{"formula": "Ti3B3N", "sg": "Cmcm", "xc": "HSE06", "formation energy [eV atom⁻¹]": -1.29}
{"formula": "SeO2", "sg": "P42/mbc", "xc": "diffusion Monte Carlo on cohesion (with LDA's fixed nodes, against r2SCAN+rVV10)", "DMC correction to the cohesive energy [eV atom⁻¹]": -0.25}
{"formula": "Rb2Pb(SeO3)2", "sg": "R-3m", "xc": "r2SCAN+rVV10", "magnetic moment [μB/atom]": 0.00}
{"formula": "Hf4C3", "sg": "R-3m", "xc": "r2SCAN", "formation energy [eV atom⁻¹]": -0.95}